With HSE, we obtain for an arsenic-for-selenium substitution (As_Se) in ordered Mg₀.₅Cd₀.₅S₀.₅Se₀.₅ (#26) (1 of 8 replaced) a calculated largest spacing between adjacent energy levels near the Fermi level of 1.260 eV, a calculated HOMO-LUMO gap of 1.260 eV, a total magnetization of the cell of 1 μB and a largest atomic spin magnetic moment of 0.457 μB. With HISS, we obtain for Sr₂HfSnO₆ (#14) a calculated largest spacing between adjacent energy levels near the Fermi level of 7.012 eV and a calculated HOMO-LUMO gap of 7.012 eV. Experiment gives Sb2S3 (Pnma) a band gap of 1.7 eV (antimonite). With HLE17, we obtain for orthorhombic antimony(III) sulfide a calculated largest spacing between adjacent energy levels near the Fermi level of 1.818 eV and a calculated HOMO-LUMO gap of 1.818 eV. With MN12-SX, we obtain for Bi₂O₂Te (bismuth oxytelluride) (#139) a calculated largest spacing between adjacent energy levels near the Fermi level of 0.510 eV and a calculated HOMO-LUMO gap of 0.510 eV.